## the reaction Al(N(CH3)2)2Cl* → Al(N(CH3)2)2* + Cl* on Al/Ir-terminated IrAl(110)
optB88-vdW//rev-vdW-DF2 results
remark: this method puts whole depositions too far uphill
reaction energy with each species adsorbed separately: 0.37 eV

## reaction SiOH* → OH* + Si* on Si-terminated tetragonal MoSi2(112)
rev-vdW-DF2 results
remark: not checked against measurements; the surface itself rearranges
reaction energy with each species adsorbed separately: -0.56 eV

## reaction H2O* + O* → 2 OH* on Si-terminated IrSi(011) (axes b < a < c)
r²SCAN+rVV10//rev-vdW-DF2 results
remark: not checked against measurements
reaction energy with each species adsorbed separately: -2.09 eV

## surface step CCH₂OH* + O* → CCHOH* + OH* on the (0001) face of ruthenium
optB88-vdW//rev-vdW-DF2 results
remark: not checked against measurements
reaction energy with each species adsorbed separately: 0.33 eV

## elementary step *WOF₄ + *BH₂ → *WOF₃ + *BH₂F on the W(110) surface
optB88-vdW//rev-vdW-DF2 results
remark: this method puts whole depositions too far uphill
reaction energy with each species adsorbed separately: -0.54 eV

## Mo (110), bare, reaction MoO2Cl2 → MoOCl2* + O* at a full inhibitor layer of 3-hexyne (bound by hexyne → C6H9* + ½ H2; 3.3 per nm²), 1.54 nm² cell
optB88-vdW//r²SCAN+rVV10 results
remark: not checked against measurements; other bonds change too
ΔEr for forming the adsorbed products from the non-interacting reactants: -2.33 eV

## the reaction chd* → cyclo[CH2CHCHCHCHCH]* + H* on Al-terminated RuAl(100), chd: 1,3-cyclohexadiene
RPBE//rev-vdW-DF2 results
remark: not checked against measurements
reaction energy with each species adsorbed separately: 0.17 eV

## α-cristobalite SiO₂(101) terminated by 4.9 non-geminal single silanol groups per nm², reaction O-SiH2(NEt2)* + O → O-SiH(NEt2)* + OH (hydrogen abstraction by a radical; following O-H* + SiH2(NEt2)2 → O-SiH2(NEt2)* + HNEt2; the grafted Si is bonded to one O of the surface), 1.63 nm² cell
r²SCAN+rVV10 results
remark: not checked against measurements; the path was followed in a higher electronic state
E_rxn with the gaseous product still adsorbed, relative to the separated reactants: -6.56 eV
desorption energy of the gas-phase product: 5.98 eV

## CH₃CH₂CHC(ads) → CH₃CHCHC(ads) + H(ads) on the Rh(211) surface
RPBE//rev-vdW-DF2 results
remark: not checked against measurements
reaction energy with each species adsorbed separately: -0.31 eV

## the reaction CH3NC* → CH3N* + C* on Al-terminated γ-TiAl(110)
optB88-vdW//rev-vdW-DF2 results
remark: not checked against measurements
reaction energy with each species adsorbed separately: -0.76 eV

## the reaction CH2CHCHCH2* + O* → CH2CHCCH2* + OH* on Ir(111)
r²SCAN+rVV10//rev-vdW-DF2 results
remark: not checked against measurements
reaction energy with each species adsorbed separately: -0.13 eV

## surface reaction SiHI* → SiH* + I* on the Si-terminated MnP-type RhSi(011) surface (axes b < a < c)
optB88-vdW//rev-vdW-DF2 results
remark: not checked against measurements
reaction energy with each species adsorbed separately: 0.05 eV

## hydroxylated monoclinic ZrO2(-111), with 4.5 bridging OH per nm², reaction O-[C6H11]* + Ru(EtCp)2 → O-Ru(EtCp)* + [C6H11]EtCp (Ru(EtCp)2 = bis(ethylcyclopentadienyl)ruthenium) at a full inhibitor layer of 3-hexyne (bound by hexyne + H* → C6H11*; 3.0 per nm²), less one molecule per cell,, 1.33 nm² cell
rev-vdW-DF2//r²SCAN+rVV10 results
remark: not checked against measurements; other bonds change too; the reference layer relaxed to a lower form; the separated products may be too high
E(separated products) − E(separated reactants): 1.21 eV

## the reaction Si3H8* → SiH3SiH2SiH2* + H* on Sc/Si-terminated ScSi(010) (axes c < a < b)
RPBE//rev-vdW-DF2 results
remark: not checked against measurements; the program warned about an electronic state
reaction energy with each species adsorbed separately: -0.54 eV

## amorphous Al2O3 with 7.2 OH per nm², reaction RuCp2 → Ru(C5H5)* + C5H5* (RuCp2 = bis(cyclopentadienyl)ruthenium), 1.11 nm² cell
rev-vdW-DF2//r²SCAN+rVV10 results
remark: not checked against measurements; one patch of a glass that a learned potential made; the slab has a lower form
E(adsorbed products) − E(separated reactants), with the surface annealed: 2.02 eV

## amorphous HfO₂ with 6.7 OH per 100 Å² of surface, reaction [C4H4N]* + HfCp(NMe2)3 → NMe2* + [C4H4N]Hf(C5H5)(NMe2)2 (HfCp(NMe2)3 = (cyclopentadienyl)tris(dimethylamido)hafnium) at a full inhibitor layer of pyrrole (bound by pyrrole + OH* → C4H4N* + H2O; 3.3 per nm²), 1.19 nm² cell
rev-vdW-DF2//r²SCAN+rVV10 results
remark: not checked against measurements; one patch of a glass that a learned potential made
ΔEr for forming the adsorbed products from the non-interacting reactants: -0.87 eV
E(separated products) − E(separated reactants): 0.09 eV

## the reaction SiH3OC(CH3)(CHC(CH3)(O))* → acac* + SiH3* on Ni/Si-terminated NiSi(111), acac: acetylacetonate
optB88-vdW//rev-vdW-DF2 results
remark: not checked against measurements; a lower, chelated state may have been missed
reaction energy with each species adsorbed separately: -0.74 eV

## NH₃ + O → NH₂ + OH reaction with all species adsorbed on Co/Si-terminated CoSi₂(110)
RPBE//rev-vdW-DF2 results
remark: not checked against measurements
reaction energy with each species adsorbed separately: 0.44 eV

## dissociation of adsorbed HCN into CH* and N* on Si-terminated Mo₅Si₃(110)
optB88-vdW//rev-vdW-DF2 results
remark: not checked against measurements
reaction energy with each species adsorbed separately: -0.79 eV

## Cu (111), bare, reaction iPrOH → OiPr* + H* (by O-H scission; iPrOH = isopropanol), 0.88 nm² cell
rev-vdW-DF2//r²SCAN+rVV10 results
remark: not checked against measurements
ΔEr for forming the adsorbed products from the non-interacting reactants: -0.49 eV

## pristine TiN(100), reaction Ru(dmbd)(CO)3 → RuC9H10O3* (in which its C bonds to the surface's N; Ru(dmbd)(CO)3 = tricarbonyl(2,3-dimethylbutadiene)ruthenium), 1.16 nm² cell
RPBE//r²SCAN+rVV10 results
remark: not checked against measurements
ΔEr for forming the adsorbed products from the non-interacting reactants: 0.97 eV

## AlClI(ads) → AlI(ads) + Cl(ads) on Al₃Sc(111) with mixed Al/Sc termination
RPBE//rev-vdW-DF2 results
remark: this method puts whole depositions too far uphill
reaction energy with each species adsorbed separately: -0.10 eV

## pristine AlN(10-10) surface, etch step *NH2 + *NH → *N + NH3(g) (NH3 forming from NH2 and a neighbouring NH; once the site has reacted with 3 HF), 0.93 nm² cell
rev-vdW-DF2//r²SCAN+rVV10 results
remark: not checked against measurements; other bonds change too; the initial surface may have a lower form
ΔE of reaction to fully separated products, at the best site located: 2.50 eV

## C₂H₅(ads) → CH₃CH(ads) + H(ads) on Si-terminated PtSi(011) (axes b < a < c)
optB88-vdW//rev-vdW-DF2 results
remark: not checked against measurements
reaction energy with each species adsorbed separately: 0.83 eV

## decomposition of adsorbed Rh(C₂H₄)F₅ to adsorbed RhF₅ and adsorbed C₂H₄ on Al/Rh-terminated RhAl(110)
r²SCAN+rVV10//rev-vdW-DF2 results
remark: this method puts whole depositions too far uphill
reaction energy with each species adsorbed separately: -1.39 eV

## Co native oxide surface model: wurtzite CoO(0001), 5.7 OH/nm², all bridging, reaction O-H* + Hf(NMe2)4 → O-Hf(NMe2)3* + HNMe2 (Hf(NMe2)4 = tetrakis(dimethylamido)hafnium) at a full inhibitor layer of acetylacetone (enol) (bound by Hacac + OH* → C5H7O2* + H2O; 2.8 per nm²), 1.40 nm² cell
optB88-vdW//r²SCAN+rVV10 results
remark: not checked against measurements; this method nearly closes the oxide's gap
ΔEr for forming the adsorbed products from the non-interacting reactants: -0.11 eV
E(separated products) − E(separated reactants): 0.28 eV

## amorphous Si₃N₄ with 4.3 NH₂ and 4.3 NH per 100 Å² of surface, reaction N-H* + HfCp(NMe2)3 → N-Hf(C5H5)(NMe2)2* + HNMe2 (HfCp(NMe2)3 = (cyclopentadienyl)tris(dimethylamido)hafnium) at a full inhibitor layer of butyltrihydroxysilane (bound by Si(nBu)(OH)3 + NH2* → SiC4H11O3* + NH3; 3.4 per nm²), less one molecule per cell,, 1.16 nm² cell
r²SCAN+rVV10 results
remark: not checked against measurements; its edge-sharing tetrahedra may be unusually reactive; one patch of a glass that a learned potential made; the reference layer relaxed to a lower form; the slab has a lower form
ΔEr for forming the adsorbed products from the non-interacting reactants: 1.04 eV
E(separated products) − E(separated reactants): 0.75 eV

## amorphous TiO₂ with 4.1 OH per 100 Å² of surface, reaction Hf(MeCp)2Me(OMe) → Hf(MeCp)2(OMe)* + Me* (Hf(MeCp)2Me(OMe) = methoxo(methyl)bis(methylcyclopentadienyl)hafnium), 1.46 nm² cell
rev-vdW-DF2//r²SCAN+rVV10 results
remark: not checked against measurements; one patch of a glass that a learned potential made
E(adsorbed products) − E(separated reactants), with the surface annealed: -1.20 eV

## amorphous La2O3, reaction La-O + HF → La-F + H-O of one molecule with one La-O bond, lowest found in a search over such bonds
PBE0-D3(BJ) on r²SCAN+rVV10 geometries results
remark: the same calculation in r2SCAN+rVV10 missed its lab check on reaction energies; a learned potential made the glass; the search is unsure in glasses with a metal; the attacked bond doesn't fully break
reaction energy ΔE referenced to the isolated molecule and the bare glass, negative if favorable: -3.13 eV

## clean Si(001)-2×1, with one Sb atom just under the site, reaction AsH3(g) → AsH2* + H* (dissociative adsorption) at the two atoms of one dimer (bare Si and bare Si), 2.36 nm² cell
rev-vdW-DF2//r²SCAN+rVV10 results
remark: not checked against measurements
product energy referenced to the separated reactants: -2.06 eV
energy of the product at the best site found, relative to the separated reactants: -2.17 eV

## porous organosilicate glass (SiCOH) with a CH3:Si ratio of 2:3 (Si₂₇C₁₈O₄₅H₅₄ model), reaction Si-CH3 + H2O → Si-OH + CH4 of one molecule with one Si-CH3 bond, at one 1.84 Å bond picked for a low product, with the attacked Si bonded to 3 O and 1 C, and the leaving C to 3 H and 1 Si at angles of 110°, 111° and 111° to the bond
r²SCAN+rVV10 results
remark: this method missed its lab check on reaction energies; the glass is a bond-switching model
reaction energy ΔE (from the isolated molecule and bare glass, byproduct released as gas, negative if favorable): -1.29 eV

## the reaction MoF6* + H* → MoF5* + HF* on Si-terminated Mo3Si(110)
RPBE//rev-vdW-DF2 results
remark: this method puts whole depositions too far uphill
reaction energy with each species adsorbed separately: 0.16 eV